Sr₂CrNbO₆ [C2/m, No. 12], under 6 GPa pressure / MACE-MPA-0 (machine-learned potential) (remark: not the ground state) / min. optical phonon freq. at Γ (imag. as negative): 47.38 cm^-1
Na3N [Pm-3m] / HSE / min. optical phonon freq. at Γ (imag. as negative): 103.6 cm^-1
ordered Cs₃Au₂Br₀.₅Cl₀.₅ [I4/mmm, No. 139] / GGA-PBEsol / min. optical phonon freq. at Γ (imag. as negative): 18.11 cm^-1 / mean high-frequency relative permittivity: 4.737 / long-wavelength index of refraction (isotropic average): 2.176 / Δn (n_e − n_o): -0.104
Fe3Si [Fm-3m], -3.6% uniaxial strain along [110], other dimensions held / HSE (remark: doubtful) / min. optical phonon freq. at Γ (imag. as negative): 189.4 cm^-1
Cd5SnS4Se2 [P-3m1] / SOGGA / min. optical phonon freq. at Γ (imag. as negative): 38.27 cm^-1
RuCu₃ [Pmmm, No. 47] / GGA-PBEsol / min. optical phonon freq. at Γ (imag. as negative): 101.3 cm^-1 / electron-phonon interaction constant lambda: 0.379 / average distance an electron travels between collisions at room temperature: 7.225 nm
WPt8 [I4/mmm] / EAM (force field) / min. optical phonon freq. at Γ (imag. as negative): 77.28 cm^-1
CaHOF [R3m, No. 160], -0.8% biaxial strain parallel to (0001) / r2SCAN+D4 / min. optical phonon freq. at Γ (imag. as negative): 250.7 cm^-1 / mean high-frequency relative permittivity: 2.189 / long-wavelength index of refraction (isotropic average): 1.480
ordered In₀.₇₅Ga₀.₂₅As [P4̄m2, No. 115], -0.75% biaxial strain parallel to (110) / BEEF-vdW / min. optical phonon freq. at Γ (imag. as negative): 42.53 cm^-1
CuAgB₂S₂Se₂ [C2, No. 5], +0.8% biaxial strain parallel to (010) / GGA-PBEsol / min. optical phonon freq. at Γ (imag. as negative): 35.32 cm^-1 / mean high-frequency relative permittivity: 9.237 / long-wavelength index of refraction (isotropic average): 3.039
Hf₂ZrTe₃H₆ [Cm, No. 8] / PET-OMAD-S (machine-learned potential) / min. optical phonon freq. at Γ (imag. as negative): 119.8 cm^-1
AlB2P2As [Imm2], -0.5% biaxial strain in the (100) plane / r²SCAN / min. optical phonon freq. at Γ (imag. as negative): 126.3 cm^-1 / average lattice thermal conductivity at room temperature: 81.91 W m⁻¹ K⁻¹ / isotropic average of the lattice thermal conductivity tensor at room temperature in the absence of isotopic disorder: 83.68 W m⁻¹ K⁻¹
CdCu₂GeTeSe₃ [Cm, No. 8] / GGA-PBEsol / min. optical phonon freq. at Γ (imag. as negative): 43.34 cm^-1
Li3CrMo2O6 [C2/m] / GGA-PBEsol (remark: not the ground state) / min. optical phonon freq. at Γ (imag. as negative): 171.9 cm^-1
Hf₂PdSi₂ [Immm, No. 71], under 4.5 GPa pressure / HSEsol / min. optical phonon freq. at Γ (imag. as negative): 128.1 cm^-1
Pd₄AuSn [C2/m, No. 12], +1.5% axial strain in the [001] direction / GGA-PBEsol / min. optical phonon freq. at Γ (imag. as negative): 98.40 cm^-1
monoclinic In₂Ge₂O₇, +0.5% biaxial strain parallel to (001) / r²SCAN / min. optical phonon freq. at Γ (imag. as negative): 31.26 cm^-1 / mean high-frequency relative permittivity: 3.592 / long-wavelength index of refraction (isotropic average): 1.895
wurtzite ZnS [P63mc], +2.25% shear strain between [1-100] and [0001] / Stillinger-Weber (force field) / min. optical phonon freq. at Γ (imag. as negative): 86.42 cm^-1
BaSrAsI [R3m, No. 160], +1.6% biaxial strain parallel to (112̄0) / r²SCAN / min. optical phonon freq. at Γ (imag. as negative): 47.97 cm^-1
W2Nb [Cmmm], on the lattice of W2Re / r²SCAN / min. optical phonon freq. at Γ (imag. as negative): 131.9 cm^-1
Ca₂PtNiGe₂ [P4̄m2, No. 115] / PET-OMat-S (machine-learned potential) / min. optical phonon freq. at Γ (imag. as negative): 60.89 cm^-1
HfSn₂ [Cmcm, No. 63], -2.25% biaxial strain parallel to (001) / r²SCAN / min. optical phonon freq. at Γ (imag. as negative): 59.58 cm^-1
BeHgZn₃S₃Te₂ [Cm, No. 8] / HSE / min. optical phonon freq. at Γ (imag. as negative): 30.61 cm^-1
Cu₂ZnCl₄ [P4̄2m, No. 111], lattice fixed to that of Cu₂ZnBr₄ / HSE / min. optical phonon freq. at Γ (imag. as negative): 33.21 cm^-1
Co₂C [Pnnm, No. 58], -1.5% biaxial strain parallel to (001) / r²SCAN / min. optical phonon freq. at Γ (imag. as negative): 152.8 cm^-1
Si4C3Ge [I-42m], at 2.5 GPa / r²SCAN / min. optical phonon freq. at Γ (imag. as negative): 225.9 cm^-1
Ca₃Cd [Pm3̄m, No. 221] / HSE / min. optical phonon freq. at Γ (imag. as negative): 64.94 cm^-1
CdInAsS [R3m, No. 160], lattice fixed to that of CdInPS / r²SCAN / min. optical phonon freq. at Γ (imag. as negative): 37.31 cm^-1
Na₂GeMoN₄ [I4̄, No. 82], +0.8% axial strain in the [001] direction / GGA-PBEsol / min. optical phonon freq. at Γ (imag. as negative): 129.2 cm^-1 / mean high-frequency relative permittivity: 5.644 / long-wavelength index of refraction (isotropic average): 2.376 / Δn (n_e − n_o): 0.036
Lu₆WS₁₂ [R3̄, No. 148] / GGA-PBEsol / min. optical phonon freq. at Γ (imag. as negative): -75.43 cm^-1
ordered Mg₀.₂Zn₀.₈Se [I4̄m2, No. 119], -3% biaxial strain parallel to (001) / GGA-PBEsol / min. optical phonon freq. at Γ (imag. as negative): 42.64 cm^-1 / mean high-frequency relative permittivity: 6.800 / long-wavelength index of refraction (isotropic average): 2.608 / Δn (n_e − n_o): 0.010
CsLiCdS₂ [I4̄m2, No. 119] / GGA-PBEsol / min. optical phonon freq. at Γ (imag. as negative): 50.92 cm^-1 / mean high-frequency relative permittivity: 4.749 / average lattice thermal conductivity at room temperature: 1.328 W m⁻¹ K⁻¹ / lattice thermal conductivity perpendicular to the c axis at room temperature: 1.576 W m⁻¹ K⁻¹ / lattice thermal conductivity parallel to c (300 K): 0.831 W m⁻¹ K⁻¹ / isotropic average of the lattice thermal conductivity tensor at room temperature in the absence of isotopic disorder: 1.337 W m⁻¹ K⁻¹